monoclinic FeSeS in #14 was studied in r2SCAN, where its electron band mass equals 1.70 m0.

monoclinic Tl₂LaPrS₄ in #10 was studied in r2SCAN+rVV10, where its m_h* (⊥ ab plane) equals 0.27 m0, its effective hole mass parallel to b equals 0.53 m0 and its effective mass of holes in the a direction equals 0.54 m0.

Y6CO5 in C2/m was studied in r2SCAN, where its V/N equals 14 Å3/atom.

Within r2SCAN, rhombohedral Ca₃TcO₆ in #148 is found to have a μ_0M_s of 0.085 T.

orthorhombic YNbC₂ in #62 was studied in r2SCAN, where its imaginary part of the interband dielectric function at 3 eV equals 11 and its imaginary part of the interband dielectric function at 5 eV equals 8.9.

Within r2SCAN, Sr3Sc2MoO9 in C2/m is found to have an energy offset between the first and second valence bands of 0.00 eV.

tetragonal ScMg₂SnC in #123 was studied in r2SCAN, where its bare Drude plasma energy equals 4.56 eV, its smallest principal Drude plasma energy ħω_p equals 3.98 eV, its ħω of the lowest plasmon equals 15.03 eV, its −ε′/ε″ (633 nm) equals 0.27, its absorptance averaged over the solar spectrum in the opaque limit equals 46 % and its daylight transmittance of a 10 nm film equals 41 %.

monoclinic Y₆RhS₅ in #12 was studied in r2SCAN, where its average Bader charge of Y equals 1.75 e, its average Bader charge of Rh equals -2.35 e and its average Bader charge of S equals -1.63 e.

Within r2SCAN, SrB2S4 in Cccm is found to have a heat of formation of -1.1 eV per atom.

rhombohedral Mn₂AlCr₃Se₈ in #166 was studied in r2SCAN shifted to the HSE06 gap, where its computed E_onset − E_g equals 0.79 eV, its photon energy at which the direct absorption coefficient reaches 10 μm⁻¹ equals 2.26 eV, its linear absorption coefficient (direct transitions, 589 nm) equals 4.8 per μm and its ideal solar cell efficiency η (thickness L = 0.5 μm, direct absorption) equals 12.2 %.

Within r2SCAN+U, monoclinic RbCeSn₂Cl₈ in #12 is found to have a ΔE_hull of 63 meV/atom and a mass density of 2.97 g/cc.

Within r2SCAN + spin-orbit coupling, monoclinic Ba₃Si₄As₆ in #11 is found to have a spin-orbit-induced spin splitting in the valence band of 0.00 meV, a valence-band spin-splitting coefficient α of 0.00 eV Å, a conduction-band spin splitting of 0.00 meV and a SOC-induced spin-splitting parameter α (conduction band) of 0.00 eV Å.

triclinic Li₂MgPdF₆ in #1 was studied in r2SCAN, where its heat of formation equals -2.8 eV per atom.

Within r2SCAN, tetragonal PdIn₄ in #139 is found to have a real part of the dielectric function at 633 nm of -24 and an imaginary part of the dielectric constant at a wavelength of 633 nm of 23.

monoclinic NaCeP₄O₁₂ in #14 was studied in r2SCAN+U, where its 2p orbital population per O atom (occupied states) equals 4.8 and its DOS-weighted average of E − E_VBM over occupied O 2p states equals -5.35 eV.

tetragonal FePdSi in #129 was studied in r2SCAN, where its real part of the dielectric function at 633 nm equals -1.3 and its imaginary part of the dielectric constant at a wavelength of 633 nm equals 19.